Calculated properties

- Hf5CdSi4 (space group P4/m), middle pair: DFT-r2SCAN DOS within ~0.4 eV of EF 0.385 states/eV per atom
- MgPt5As (space group P4/mmm), Sb substituting for As, 1 in 4: TPSS DOS within ~0.4 eV of EF 0.445 states/eV per atom
- Ti2AlC MAX phase (space group P63/mmc), Se substituting for C, 1 in 8: BEEF-vdW DOS within ~0.4 eV of EF 0.468 states/eV per atom
- half-Heusler ZrRuSb, lead on the antimony site, dopant: Pb, 12.5%: MGGAC DOS within ~0.4 eV of EF 1.069 states/eV per atom
- tetragonal SrFeRhAs2 (space group No. 119): DFT (LDA) DOS within ~0.4 eV of EF 0.568 states/eV per atom
- tetragonal Zr4NiGe (space group No. 97), tin on the germanium site, 1 out of 4: HSEsol DOS within ~0.4 eV of EF 0.878 states/eV per atom
- NbWMo2Si2Ge6 (space group Imm2): DFT (LDA) DOS within ~0.4 eV of EF 0.293 states/eV per atom, mixing energy relative to WMoSiGe3 and NbMoSiGe3 in the Amm2 structure -0.986 meV atom⁻¹
- trigonal RhZn15 (space group No. 149): DFT-HSE06 DOS within ~0.4 eV of EF 0.196 states/eV per atom